Simulation summary

TASK gives V_O near the SiO$_2$/Si$_3$N$_4$ interface (a-SiO$_2$ side, 0.4 Å from interface 1, site with 2 Si nearest neighbors) (remark: one site in one model; one charge is only metastable; not converged with the cell's size; the same calculation in HSE06 missed its lab check) an ε(+2/+1) − E$_{VBM}$, a-Si$_3$N$_4$ of -0.26 eV and an ε(+2/0) − E$_{VBM}$, a-Si$_3$N$_4$ of -0.58 eV.
HSE06 gives a Si vacancy near the interface of Si3N4 on Si(001) (1.1 Å into the Si from interface 2, at a site bonded to 2 N + 2 Si) (remark: one site in one model; one charge is only metastable; includes a wider rearrangement of the stack; not converged with the cell's size; this method missed its lab check) an ε(+1/0) − E$_{VBM}$, a-Si$_3$N$_4$ of 0.88 eV and a thermodynamic transition level (+1/0), energy below the conduction band minimum of amorphous Si$_3$N$_4$ of 3.56 eV.